Computed values

We ran r2SCAN+rVV10 on TaNbO4Cl2 in P2_1/m (treated as non-magnetic) and found that its D_calc is 4.69 g cm⁻³ and its cohesive energy is 6.24 eV per atom.
We ran r2SCAN+rVV10 on CaMgGaN in Pmmn and found that its D_calc is 3.37 g cm⁻³, its formation energy with respect to competing phases is 166 meV per atom, its cohesive energy is 3.67 eV per atom and its DOS(EF) is 0.28 per eV per atom.
We ran PBEsol on La2Ni2I in P-6m2 and found that its D_calc is 6.97 g cm⁻³ and its DOS(EF) is 0.89 per eV per atom.
We ran r2SCAN+rVV10 on Tl4HgBr6 in Im-3m and found that its D_calc is 6.23 g cm⁻³, its formation energy with respect to competing phases is 95 meV per atom and its cohesive energy is 2.50 eV per atom.
When SrAlGe in P6_3/mmc is calculated with PBEsol, the D_calc is 4.21 g cm⁻³ and the DOS(EF) is 0.45 per eV per atom.
When Ca2CdIn in Fm-3m is calculated with r²SCAN, the D_calc is 4.55 g cm⁻³, the formation energy with respect to competing phases is -10 meV per atom, the cohesive energy is 2.41 eV per atom and the DOS(EF) is 0.46 per eV per atom.
We ran r²SCAN on RaSiCl6 in R-3m and found that its D_calc is 3.76 g cm⁻³, its formation energy with respect to competing phases is 172 meV per atom and its cohesive energy is 3.54 eV per atom.
Experimentally, NaPF6 (Fm-3m) has a density of 2.369 g/cm³ (298 K). When NaPF6 in R-3m is calculated with r²SCAN, the D_calc is 3.06 g cm⁻³, the formation energy with respect to competing phases is 30 meV per atom and the cohesive energy is 4.15 eV per atom.